DFT results

HSE06 gives ZnPbP2 (No. 122) a calculated smallest direct gap of 0.556 eV. PBEsol gives ordered AlP0.25Sb0.75 (No. 38) (remark: without LO-TO splitting) a highest zone-center phonon frequency of 370 cm-1.